{"compound": "beta-Si₃N₄", "system": "C substituting for Si, charge +1, spin 1/2, about Cs symmetry, nucleus: Si with 4 N at 1.73 to 1.75 Å, 3.34 Å from the atom with the most spin, mean of 2 alike", "method": "DD-PBE0 on HSE06 geometries", "remark": "the isotropic part lacks core polarization", "Si-29 contact hyperfine constant [MHz]": 2.54, "anisotropic ²⁹Si hyperfine constant b (A∥ = a + 2b) [MHz]": -0.52}